Computed values

gas-phase protolysis Ir(acac)(cod) + HCl → Ir(cod)Cl + Hacac, Hacac: acetylacetone (enol), acac: acetylacetonate, cod: 1,5-cyclooctadiene; ωB97X-D3(BJ); S(TS) − S(separated reactants) at 298 K and 1 bar on the singlet spin surface: -140.8 J/(mol K); change in zero-point energy on going from the free reactants to the singlet transition state: -1.8 kJ/mol
gas-phase reaction CoCp(CO) + Si(NH2)(OSiH3)3 → CoH(NHSi(OSiH3)3)Cp(CO), second reactant: a molecular model of an amino group on oxide; surface modeled: silicon oxynitride; ωB97X-D3(BJ); entropy of activation at 298 K and 1 bar relative to the separated reactants on the triplet path: -200.8 J/(mol K); ZPE(TS) − ZPE(separated reactants) for the triplet channel: -9.7 kJ/mol
bimolecular gas-phase exchange SiHCl3 + SiH2Cl2 → SiCl4 + SiH3Cl; ωB97X-D3(BJ); S(TS) − S(separated reactants) at 298 K and 1 bar on the singlet spin surface: -163.8 J/(mol K); change in zero-point energy on going from the free reactants to the singlet transition state: 1.8 kJ/mol
gas-phase reaction Al(CH3CH(CH3)O)(CH3)2 + Si(OH)2(OSiH3)2 → Al(OSi(OH)(OSiH3)2)(CH3CH(CH3)O)(CH3) + CH4, second reactant: a molecular model of a geminal silanol; surface modeled: silica; ωB97X-D3(BJ); S(TS) − S(separated reactants) at 298 K and 1 bar on the singlet spin surface: -245.0 J/(mol K); change in zero-point energy on going from the free reactants to the singlet transition state: 1.3 kJ/mol
gas-phase reaction MoO2Br2 + B(OH)(OSiH3)2 → MoO2(OB(OSiH3)2)Br + HBr, second reactant: a molecular model of boron's hydroxyl; surface modeled: silica; ωB97X-D3(BJ) (remark: another of the model's groups binds in the highest saddle, which may lie too low); S(TS) − S(separated reactants) at 298 K and 1 bar on the singlet spin surface: -183.5 J/(mol K); change in zero-point energy on going from the free reactants to the singlet transition state: -12.9 kJ/mol
gas-phase abstraction Ru(PhEt)(chd) + CH3 → Ru(cyclo[C(CHCH3)CHCHCHCHCH])(chd) + CH4, PhEt: ethylbenzene, chd: 1,3-cyclohexadiene; ωB97X-D3(BJ); ΔS‡(298 K, 1 bar) relative to separated reactants on the doublet surface: -140.6 J/(mol K); ZPE(TS) − ΣZPE(isolated reactants) for the doublet path: -3.3 kJ/mol
vapor-phase conversion of Zn(C2H5)2 and OH into Zn(CH3CH)(C2H5) and H2O by an abstraction mechanism; ωB97X-D3(BJ); ΔS‡(298 K, 1 bar) relative to separated reactants on the doublet surface: -131.7 J/(mol K); ZPE(TS) − ΣZPE(isolated reactants) for the doublet path: -5.8 kJ/mol
gas-phase oxidative addition Ir(acac)(cod) + HI → IrH(acac)(cod)I, acac: acetylacetonate, cod: 1,5-cyclooctadiene; ωB97X-D3(BJ); S(TS) − S(separated reactants) at 298 K and 1 bar on the singlet spin surface: -162.4 J/(mol K); change in zero-point energy on going from the free reactants to the singlet transition state: 7.4 kJ/mol
bimolecular oxidative-addition reaction between Pt(CH3)2(CO)(g) and HCl(g) producing PtH(CH3)2Cl(CO)(g); ωB97X-D3(BJ); S(TS) − S(separated reactants) at 298 K and 1 bar on the singlet spin surface: -145.4 J/(mol K); change in zero-point energy on going from the free reactants to the singlet transition state: 4.2 kJ/mol
bimolecular gas-phase exchange SiBr4 + Si2H6 → SiHBr3 + SiH3SiH2Br; ωB97X-D3(BJ); S(TS) − S(separated reactants) at 298 K and 1 bar on the singlet spin surface: -152.6 J/(mol K); change in zero-point energy on going from the free reactants to the singlet transition state: 5.9 kJ/mol
gas-phase protolysis Ru(CH3)Cp(CO)2 + CH3OH → Ru(CH3O)Cp(CO)2 + CH4; ωB97X-D3(BJ); S(TS) − S(separated reactants) at 298 K and 1 bar on the singlet spin surface: -160.7 J/(mol K); change in zero-point energy on going from the free reactants to the singlet transition state: -10.9 kJ/mol
vapor-phase conversion of WCl5 and CH3 into WCl4 and CH3Cl by an abstraction mechanism; ωB97X-D3(BJ); entropy of activation at 298 K and 1 bar relative to the separated reactants on the triplet path: -113.9 J/(mol K); ZPE(TS) − ZPE(separated reactants) for the triplet channel: 8.1 kJ/mol
the gas-phase protolysis SiH2I2 + CH3OH → SiHI2OCH3 + H2; ωB97X-D3(BJ); S(TS) − S(separated reactants) at 298 K and 1 bar on the singlet spin surface: -161.0 J/(mol K); change in zero-point energy on going from the free reactants to the singlet transition state: -5.0 kJ/mol
gas-phase protolysis IrCp(CO)2 + HCl → IrCl(CO)2 + CpH; ωB97X-D3(BJ); S(TS) − S(separated reactants) at 298 K and 1 bar on the singlet spin surface: -141.1 J/(mol K); change in zero-point energy on going from the free reactants to the singlet transition state: -2.9 kJ/mol
bimolecular gas-phase exchange TaBr5 + SiH2Cl2 → TaHBr4 + SiHBrCl2; ωB97X-D3(BJ); S(TS) − S(separated reactants) at 298 K and 1 bar on the singlet spin surface: -178.1 J/(mol K); change in zero-point energy on going from the free reactants to the singlet transition state: 3.5 kJ/mol
gas-phase ligand exchange Cu(dmap)2 + SiH2Cl2 → Cu(dmap)Cl + SiH2ClOCH(CH2N(CH3)2)(CH3), dmap: 1-dimethylamino-2-propoxide; ωB97X-D3(BJ); ΔS‡(298 K, 1 bar) relative to separated reactants on the doublet surface: -201.3 J/(mol K); ZPE(TS) − ΣZPE(isolated reactants) for the doublet path: 9.4 kJ/mol
gas-phase reaction CoCp(CO)2 + C6H5OH → Co(OC6H5)(CO)2 + CpH, second reactant: a molecular model of a phenolic hydroxyl; surface modeled: an oxidised carbon mask, or a resist; ωB97X-D3(BJ); entropy of activation at 298 K and 1 bar relative to the separated reactants on the triplet path: -155.4 J/(mol K); ZPE(TS) − ZPE(separated reactants) for the triplet channel: -19.6 kJ/mol
gas-phase reaction Hf(CH3O)3Cp + Si(NH2)4 → Hf(NHSi(NH2)3)(CH3O)2Cp + CH3OH, second reactant: a molecular model of an amino group; surface modeled: silicon nitride; ωB97X-D3(BJ) (remark: another of the model's groups binds in the highest saddle, which may lie too low); S(TS) − S(separated reactants) at 298 K and 1 bar on the singlet spin surface: -229.7 J/(mol K); change in zero-point energy on going from the free reactants to the singlet transition state: 0.4 kJ/mol
the gas-phase abstraction Ir(MeCp)(cod) + CH3 → Ir(cyclo[CH2CH2CHCHCH2CHCHCH])(MeCp) + CH4, cod: 1,5-cyclooctadiene; ωB97X-D3(BJ); ΔS‡(298 K, 1 bar) relative to separated reactants on the doublet surface: -133.6 J/(mol K); ZPE(TS) − ΣZPE(isolated reactants) for the doublet path: -3.2 kJ/mol
gas-phase ligand exchange Si(CH3)3(N(CH3)2) + SiH3N(CH3)2 → Si(CH3)2(N(CH3)2)2 + SiH3CH3; ωB97X-D3(BJ); S(TS) − S(separated reactants) at 298 K and 1 bar on the singlet spin surface: -243.2 J/(mol K); change in zero-point energy on going from the free reactants to the singlet transition state: 16.2 kJ/mol
gas-phase reaction Al(CH3CH(CH3)O)(CH3)2 + Si(OH)(OSiH3)3 → Al(CH3CH(CH3)O)(CH3)(OH) + Si(CH3)(OSiH3)3, second reactant: a molecular model of a lone silanol; surface modeled: silica; ωB97X-D3(BJ); S(TS) − S(separated reactants) at 298 K and 1 bar on the singlet spin surface: -271.9 J/(mol K); change in zero-point energy on going from the free reactants to the singlet transition state: 13.1 kJ/mol
the gas-phase reaction Hf(CH3O)3Cp + C6H5OH → Hf(OC6H5)(CH3O)3 + CpH, second reactant: a molecular model of a phenolic hydroxyl; surface modeled: an oxidised carbon mask, or a resist; ωB97X-D3(BJ); S(TS) − S(separated reactants) at 298 K and 1 bar on the singlet spin surface: -194.0 J/(mol K); change in zero-point energy on going from the free reactants to the singlet transition state: -11.6 kJ/mol
the gas-phase protolysis Ir(EtCp)(cod) + HCl → Ir(cod)Cl + EtCpH, EtCpH: 1-ethylcyclopentadiene, cod: 1,5-cyclooctadiene; ωB97X-D3(BJ); S(TS) − S(separated reactants) at 298 K and 1 bar on the singlet spin surface: -148.4 J/(mol K); change in zero-point energy on going from the free reactants to the singlet transition state: 5.7 kJ/mol
gas-phase silylation SiHCl3 + SiHCl3 → SiHCl2SiCl3 + HCl; ωB97X-D3(BJ); S(TS) − S(separated reactants) at 298 K and 1 bar on the singlet spin surface: -158.1 J/(mol K); change in zero-point energy on going from the free reactants to the singlet transition state: -6.3 kJ/mol